When an O atom (bonded to 1 In and 2 Ga; 2.80 Å from the defect) at interstitial H (charge +1; as a hydroxyl; nearest metals In at 2.6 Å, In at 2.6 Å, In at 2.7 Å, Ga at 2.8 Å and Ga at 2.8 Å) in amorphous InGaZnO4 of low density (5.53 g/cm³) is calculated with r²SCAN (remark: not checked against measurements; a learned potential made the glass; includes a lasting rearrangement of the glass; without the cell's charged background, about 0.2 eV higher per unit of positive charge; with the core hole its sign may differ), the initial-state O 1s core-level binding energy shift relative to the O average in the defect-free film is 0.77 eV and the initial-state oxygen 1s core-electron binding energy minus that of the same atom without the defect is 0.07 eV.